Computed values

We ran rev-vdW-DF2 on GeI2 [R-3m] and found that its a is 4.234 angstrom and its unit-cell edge length c is 20.79 angstrom.

We ran AM05 on ZrCr3Mo3P4 [P-6m2] (remark: doubtful: it includes the strain energy of another functional's geometry) and found that its E_mix (ref. ZrCr6P4 and ZrMo6P4, both P-6m2) is 63.51 meV atom⁻¹.